Calculated properties

r2SCAN predicts that Pt2Ni3 in I4/mmm has a density of states within about 0.4 eV of the Fermi level of 1.124 states/eV per atom, a spin polarisation near the Fermi level of -61.72 % and a largest spin moment on one atom of 0.856 μB.

r2SCAN predicts that Ta_{Ti} in Ti2W in No. 164 (1 out of 36) has a density of states within about 0.4 eV of the Fermi level of 1.309 states/eV per atom.

r2SCAN gives Ar_{i} (q = 0) in AcMnOTe2 in No. 12 (30-atom host supercell) (remark: not the ground state) a density of states within about 0.4 eV of the Fermi level of 0.211 states/eV per atom, a spin polarisation near the Fermi level of 49.18 %, a net spin moment of the cell of 24.62 μB and a largest spin moment on one atom of 4.098 μB.

PBEsol predicts that V_{In} (q = 0) in Sr5InGe2 in No. 69 (32-atom host supercell) has a density of states within about 0.4 eV of the Fermi level of 0.699 states/eV per atom.

mTASK gives P_{N} in Ti4AlCN2 in No. 194 (doped with 8.33% phosphorus) a density of states within about 0.4 eV of the Fermi level of 0.343 states/eV per atom.

r2SCAN gives V_{Y} (q = 0) (site 1 of 2) in Y3Au7Ga4 in No. 2 (28-atom host supercell) a density of states within about 0.4 eV of the Fermi level of 0.433 states/eV per atom.

LDA predicts that v_{V} (q = 0) (12-fold site) in Ti5V8 in No. 166 (52-atom host supercell) has a density of states within about 0.4 eV of the Fermi level of 1.476 states/eV per atom.

PBEsol gives P substituting for N in TiWN in I41md (1 in 10) a density of states within about 0.4 eV of the Fermi level of 0.591 states/eV per atom.